Compound	System	Theory	Remark	Result
low-density amorphous InGaZnO$_4$ (4.75 g/cm³)	In atom (bonded to 5 O at 2.03 to 2.26 Å), pristine, quenched model 8	HSE06 on r²SCAN geometries	such values missed their lab check, which had only other elements; a learned potential made the glass	¹¹⁵In quadrupole coupling C_Q (eQV_zz/h) 240 MHz
amorphous indium gallium zinc oxide with an atomic ratio of In:Ga:Zn = 1:2:1	In atom (bonded to 5 O; 3.77 Å from the defect) at an O vacancy holding one H (charge +1; as H on metal; the missing O was bonded to 1 Ga and 3 Zn; nearest metals Zn at 1.7 Å, Zn at 1.9 Å, Zn at 2.1 Å, Ga at 2.7 Å and In at 3.5 Å)	r2SCAN	such values missed their lab check, which had only other elements; a learned potential made the glass	¹¹⁵In quadrupole coupling C_Q (eQV_zz/h) -123 MHz; EFG tensor asymmetry 0.30
hydroxylated m-ZrO$_2$($\bar{1}$11) with 4.5 × 10¹⁴ bridging OH/cm²	reaction O-[C4H12NSi]* + Zr(NMe2)4 → O-Zr(NMe2)3* + [C4H12NSi]NMe2* (Zr(NMe2)4 = tetrakis(dimethylamido)zirconium) at a full inhibitor layer of bis(dimethylamino)dimethylsilane (bound by SiMe2(NMe2)2 + H* → SiC4H12N* + C2H7N; 2.3 per nm²), 1.33 nm² slab cell, gas phase at 10 Pa	transition-state theory on rev-vdW-DF2//r²SCAN+rVV10	not checked against measurements; from a constrained structure, not a true saddle; the final products' energy is unknown; the reference layer relaxed to a lower form; with estimated vibrations	log10 of the net rate per site in s⁻¹ at 150 °C, for this reaction in the absence of competing ones -51.8; log10 of the net rate per site in s⁻¹ at 250 °C, for this reaction in the absence of competing ones -43.5; log10 of the net rate per site in s⁻¹ at 350 °C, for this reaction in the absence of competing ones -37.8
surface reaction Al(C$_2$H$_5$)Br$_2$_ads → AlBr$_2$_ads + C$_2$H$_5$_ads at the Al/Sc-terminated (111) surface of Al$_3$Sc	-	rev-vdW-DF2	-	d$_{TS}$(Al-C), breaking bond 2.61 Å; ν$_{imag}$ of the transition state (magnitude, slab frozen) 140 cm⁻¹; net QTAIM charge on the adsorbate in the transition state -1.28 e; change in forward activation energy on including zero-point energy -0.02 eV